Simulation summary

Formula, Symmetry, Functional, Direct-transition absorption onset at α = 1 × 10⁴ cm⁻¹ [eV], Calculated absorption onset relative to the band gap [eV], Direct-transition absorption onset at α = 10 × 10⁴ cm⁻¹ [eV], "Linear absorption coefficient (direct transitions, 589 nm) [per μm]", Ideal solar cell efficiency for a 0.5 μm thick absorber with direct absorption only [%]
CuNi2Ti3(PO4)6, P1, r2SCAN+U shifted to the HSE06 gap, 4.22, 0.80, 5.51, 0.00, 0.1